1. Mo2Ti5C3N4 in Imm2: PBEsol unit-cell parameter a 3.007 Å, b lattice parameter 4.251 Å, lattice parameter c 21.16 Å, density 6.425 g/cm³, mean nearest-neighbor separation 2.107 Å, minimum first-shell coordination distance d_min of C 2.087 Å
2. Al in Fm-3m: PBE+D3(BJ) (remark: doubtful) mean Fermi velocity ⟨vF⟩ 14.64 10⁵ m/s
3. c-ZrO2, at 5 GPa: GW (G0W0@LDA) computed energy band gap 5.0 eV; vs measured: ZrO2 (cubic fluorite, Fm-3m) at ambient pressure: band gap = 5.8 eV (indirect)
4. monoclinic YLiO2: PBEsol CBM effective mass 0.48 m_e